Q: What does DFT-r2SCAN give for Au$_3$Ca$_7$ [No. 186]?
A: The calculated E$_g$ is 0.00 eV.

Task: estimate the r²SCAN+rVV10 shifted to the HSE06 gap result for CdCl$_6$K$_2$Pb [No. 99].
Answer: long-wavelength refractive index 1.79, clamped-ion dielectric permittivity ε(∞) 3.20, n(589 nm) 1.84, birefringence Δn at long wavelengths 0.019, birefringence at a wavelength of 589 nm 0.031 and Abbe number (ν$_d$) 19

Q: What does DFT-r2SCAN give for LaPdPtIn [P-6m2]?
A: The reflectance (λ = 450 nm) is 42 %, the reflectance (λ = 550 nm) is 36 %, the reflectance (λ = 633 nm) is 54 % and the reflectance (λ = 650 nm) is 58 %.

Task: estimate the DFT-r2SCAN result for CsSO3Cl [P21/c].
Answer: ΔE(VB1–VB2) 0.00 eV

Q: What does r²SCAN+rVV10 give for CaAg2SnBr6 [R-3]?
A: The hull distance is 36 meV atom⁻¹, the atomization energy per atom is 3.17 eV atom⁻¹, the D$_{calc}$ is 4.75 g/cm3 and the formation energy E$_f$ calculated with spin–orbit coupling (SOC) is -1.070 eV atom⁻¹.

Task: estimate the DFT-r2SCAN result for Au$_3$Ba$_2$Ga [No. 69].
Answer: main component V$_{zz}$ of the EFG tensor at Ga 8.35 ×10²¹ V/m², asymmetry parameter η of the Ga EFG tensor 0.31, magnitude of C$_Q$(Ga) 34.5 MHz and highest nuclear quadrupole resonance frequency of gallium 17.5 MHz

Task: estimate the DFT-r2SCAN result for CaZn2Al [Cmcm].
Answer: lightness in the CIE L*a*b* color space 82, colour parameter a* 6, colour coordinate b* -3 and colour coordinate C* (CIELAB) 6

Task: estimate the DFT-r2SCAN result for Pd$_2$Si$_4$Sr$_3$ [No. 12].
Answer: plasma frequency 3.70 eV, Fermi velocity v$_F$ (rms) 6.09 ×10⁵ m/s, resistivity–mean free path product (ρλ) 24.4 ×10⁻¹⁶ Ω m², plasma frequency along the direction where it is lowest 0.97 eV, maximum plasma frequency 5.18 eV and resistivity scaling figure of merit ρλ for the best axis 12.8 ×10⁻¹⁶ Ω m²

Q: What does DFT-r2SCAN give for Ba$_3$Ni$_3$Zn [No. 63]?
A: The distance between nearest nickel atoms is 2.42 angstrom, the shortest Ni–Zn distance is 2.54 angstrom and the shortest Ba–Ni distance is 2.86 angstrom.

Q: What does DFT-r2SCAN give for Li$_2$NaPaS$_4$ [No. 10]?
A: The mean atoms-in-molecules (AIM) charge on Na is 0.85 e, the mean atoms-in-molecules (AIM) charge on Li is 0.91 e, the mean atoms-in-molecules (AIM) charge on Pa is 2.34 e and the mean atoms-in-molecules (AIM) charge on S is -1.25 e.

Q: What does DFT-r2SCAN give for Sr2MgPt4In3 [P-4m2]?
A: The magnitude of C$_Q$(Mg) is 4.59 MHz and the highest nuclear quadrupole resonance frequency of magnesium is 1.38 MHz.

Q: What does DFT-r2SCAN give for Ge$_2$IrPuRh [No. 119]?
A: The number of electrons in occupied 6d states per Pu atom is 2.3, the occupied Pu 6d band center relative to the Fermi level is -3.80 eV, the number of electrons in occupied 5f states per Pu atom is 5.4, the occupied Pu 5f band center relative to the Fermi level is -0.91 eV, the number of electrons in occupied 4d states per Rh atom is 8.3 and the occupied Rh 4d band center relative to the Fermi level is -3.12 eV.

Q: What does r²SCAN+rVV10 give for Br$_4$InSc [No. 12]?
A: The volume is 31.6 Å³ per atom.

Q: What does DFT-r2SCAN give for AgCl$_6$Li$_2$Pu [No. 146]?
A: The size of the spin moment per plutonium atom with spin-orbit interaction included is 4.55 Bohr magnetons and the net μ$_{spin}$ (SOC) is 4.85 μB per formula unit.

Q: What does r²SCAN+U shifted to the HSE06 gap give for AlGa$_2$O$_6$V [No. 15]?
A: The photon energy hν at the 1 per micron onset of direct absorption is 3.59 eV, the calculated absorption onset relative to the band gap is 0.24 eV, the photon energy hν at the 10 per micron onset of direct absorption is 5.42 eV, the 589 nm absorption coefficient due to k-conserving transitions is 0.00 per μm and the ideal PCE at 0.5 μm absorber thickness (direct transitions only) is 0.6 %.

Q: What does DFT-HSE06 give for AgBaScSe$_3$ [No. 11]?
A: The calculated E$_g$^dir is 1.53 eV and the calculated electronic band gap E$_g$ with SOC included is 1.38 eV.